First-principles data

Q: What does ωB97M-V//r²SCAN+rVV10 give for the ligand transfer F* + CH3COOH → CH3COO* + HF, which hands CH3COO to a top Hf atom (originally bonded to 5 F and 3 O) on fluorine-terminated m-HfO2(-111) with a F surface density of 18.3 nm⁻² (periodic surface cell, 1.31 nm² in area) (remark: not checked against measurements; includes a rearrangement after desorption; other bonds change too; the ligand ends on another atom; the starting site has a lower form; the surface is metastable, as it has a lower form)?
A: The energy of the desorbed gaseous product relative to its adsorbed state is -0.05 eV.

Task: estimate the HSE06-D3(BJ)//r²SCAN+rVV10 with a CCSD(T) cluster correction result for the etch step (*O)3Si(OSi(CH3)3) + HF(g) + NH3(g) → (*O)2SiF(OSi(CH3)3) + *OH + NH3(g) (HF breaking the Si-O back bond, with NH3 as the proton's relay) on noncrystalline SiO2 with a mixed termination of Me3SiO (2.1 per nm²) and OH (2.1 per nm²) (Si site, reactant r(Si-O) = 1.59, 1.61, 1.65, 1.65 Å, rupture of the 1.61 Å bond, A_cell = 1.45 nm²) (remark: not checked against measurements; a better way to the gas may need less; one patch of a glass that a learned potential made; one site of one small amorphous model).
Answer: energy required to desorb the volatile reaction product 0.58 eV